First-principles data

ZrCrB₄ [Pbam, no. 55] by DFT-r2SCAN -> resistivity times mean free path along worst axis 35.7 ×10⁻¹⁶ Ω m²
SrFeAuP [P4/nmm] by DFT-r2SCAN -> resistivity times mean free path along worst axis 100 ×10⁻¹⁶ Ω m²
CaYMn2O6 [Pmn21] by r2SCAN+U -> resistivity times mean free path along worst axis 45.4 ×10⁻¹⁶ Ω m², spin polarisation of current 100 %
MgIr₂B₂ [I4/mmm, no. 139] by DFT-r2SCAN -> resistivity times mean free path along worst axis 62.6 ×10⁻¹⁶ Ω m²